Computed values

crystal & case & functional & remark & energy change from the stoichiometric interface (relative to O2 and F2 at 0 K, uncorrected) [eV per O replaced] \\
\hline
orthorhombic (Pca2_1) Hf$_{0.5}$Zr$_{0.5}$O$_2$(001) ferroelectric capacitor with O-terminated RuO$_2$(100) electrodes at zero bias & 8 cation planes thick, ordered alloy, rutile RuO2 strained to fit the film, abrupt single-domain model, polarization counted from cubic fluorite, with 1/2 O removed and 1/2 F added for each outermost cation at its top interface, polarized away from the top interface & PBEsol on r²SCAN+rVV10 geometries & not checked against measurements; an energy is sensitive to spin; the reference film became distorted at an interface; includes any change in the interface's reconstruction & -1.56 \\